Computed values

Within GGA-PBEsol, a neutral niobium-site vacancy (site 2 of 2) in orthorhombic VNb₂TaO₈ (Cmm2) (24-site supercell, all Δμ = 0 relative to the elemental phases) is found to have a formation energy of 3.2 eV.
A neutral W vacancy in ZrWC (P3m1) (27-atom cell, from the pure elements) was studied in PET-OMat-S (machine-learned potential), where its formation energy equals 3.5 eV.
A neutral Al vacancy (site 1 of 2) in ScGaAl2O6 (R3) (40-atom cell, from the pure elements) was studied in DFT-LDA (remark: doubtful: it includes the strain energy of another functional's geometry), where its formation energy equals 12.9 eV.
A neutral Se vacancy (site 2 of 6) in HgZn5Se6 (Pm) (24-atom cell, from the pure elements) was studied in r2SCAN meta-GGA, where its formation energy equals 4.0 eV.
A neutral selenium-site vacancy in monoclinic Mg₃HgS₃Se (Pm) (32-site supercell, all Δμ = 0 relative to the elemental phases) was studied in PET-OMat-S (machine-learned potential), where its formation energy equals 1.4 eV.
A neutral tungsten-site vacancy in monoclinic WMoSi₄ (P2₁/m) (24-site supercell, all Δμ = 0 relative to the elemental phases) was studied in DFT-LDA (remark: doubtful: it includes the strain energy of another functional's geometry), where its formation energy equals 3.5 eV.
Within MACE-MPA-0 (machine-learned potential), a neutral arsenic-on-phosphorus antisite in trigonal InBPAs (P3m1) (36-site supercell, all Δμ = 0 relative to the elemental phases) is found to have a formation energy of 0.5 eV.
A neutral Ga vacancy (4-fold site) in GaLuO3 (Cm) (30-atom cell, from the pure elements) was studied in r²SCAN+D4 (remark: doubtful: it includes the strain energy of another functional's geometry), where its formation energy equals 9.0 eV.
A neutral nickel-on-germanium antisite (next to 4 Hf, 4 Ni and 1 Pd) in tetragonal HfPdNi₂Ge₂ (P4mm) (24-site supercell, all Δμ = 0 relative to the elemental phases) was studied in GGA-PBE (remark: doubtful: it includes the strain energy of another functional's geometry), where its formation energy equals 0.4 eV.
A neutral scandium-on-indium antisite in rhombohedral ScInN₂ (R3̄m) (28-site supercell, all Δμ = 0 relative to the elemental phases) was studied in AM05 (remark: doubtful: it includes the strain energy of another functional's geometry), where its formation energy equals -4.3 eV.
A neutral sulfur-site vacancy in rhombohedral Pb₂SSe (R3̄m) (28-site supercell, all Δμ = 0 relative to the elemental phases) was studied in GGA-PBE (remark: doubtful), where its formation energy equals 1.8 eV.
Within GGA-PBE, a neutral interstitial lithium atom in trigonal selenium (Se) (P3₁21) ((0001) biaxial strain ε = -1%, 27-atom cell, relative to the pure elements) (remark: doubtful: it includes the strain energy of another functional's geometry) is found to have a formation energy of -0.5 eV.
A neutral aluminum self-interstitial in hexagonal close-packed aluminum (72-site supercell, all Δμ = 0 relative to the elemental phases) was studied in r2SCAN meta-GGA (remark: doubtful: it includes the strain energy of another functional's geometry), where its formation energy equals 2.7 eV.
Within revPBE, a neutral arsenic-site vacancy in tetragonal In₃PAs₂ (I4̄m2) ((001) biaxial strain ε = -1.5%, 30-atom cell, relative to the pure elements) (remark: doubtful: it includes the strain energy of another functional's geometry) is found to have a formation energy of 1.4 eV.
A neutral germanium-on-silicon antisite (site 1 of 2) in monoclinic GeSi₂N₄ (Cc) (28-site supercell, all Δμ = 0 relative to the elemental phases) was studied in GGA-PBEsol (remark: doubtful: it includes the strain energy of another functional's geometry), where its formation energy equals 2.4 eV.
A neutral sulfur self-interstitial in trigonal Cd₃S₂Se (P3m1) (36-site supercell, all Δμ = 0 relative to the elemental phases) was studied in PBEsol+D3, where its formation energy equals 1.2 eV.
Within GGA-PBEsol, a neutral phosphorus-on-aluminum antisite in zinc-blende aluminium phosphide (F4̄3m) (32-atom simulation cell, Al-rich chemical potentials) (remark: doubtful) is found to have a formation energy of 4.0 eV.
Within PET-MAD-S 1.6 (machine-learned potential), a neutral Mo vacancy (next to 6 N) in NbMo2CN2 (P3m1) (24-atom cell, from the pure elements) is found to have a formation energy of 0.8 eV.
A neutral zirconium-site vacancy in rhombohedral Zr₃Si₃N₈ (R3) (28-site supercell, all Δμ = 0 relative to the elemental phases) was studied in RPBE (remark: doubtful: it includes the strain energy of another functional's geometry), where its formation energy equals 10.1 eV.
Within r2SCAN meta-GGA, a neutral interstitial hydrogen atom in zinc-blende gallium(III) arsenide (32-atom simulation cell, Ga-rich chemical potentials) (remark: doubtful) is found to have a formation energy of 2.0 eV.
A neutral potassium-site vacancy (9-fold site) in rhombohedral K₄ZnAs₂ (R3̄m) (28-site supercell, all Δμ = 0 relative to the elemental phases) was studied in GGA-PBE, where its formation energy equals 1.6 eV.
Within PET-OMAD-S (machine-learned potential), a neutral selenium-on-gallium antisite (site 2 of 3) in trigonal InGa₃TeSe₃ (P3m1) ((0001) biaxial strain ε = +2% (indexed on the ordered crystal's axes), 32 atoms per cell, elemental reference states) (remark: doubtful: it includes the strain energy of another functional's geometry) is found to have a formation energy of 1.7 eV.
A neutral arsenic-site vacancy (site 7 of 7) in monoclinic Ga₄Al₃As₇ (Cm) (28-site supercell, all Δμ = 0 relative to the elemental phases) was studied in PBE+D3(BJ) (remark: doubtful: it includes the strain energy of another functional's geometry), where its formation energy equals 3.0 eV.
A neutral selenium-site vacancy (site 4 of 4) in trigonal Cd₃SSe₂ (P3m1) (36-site supercell, all Δμ = 0 relative to the elemental phases) was studied in WC (remark: doubtful: it includes the strain energy of another functional's geometry), where its formation energy equals 2.7 eV.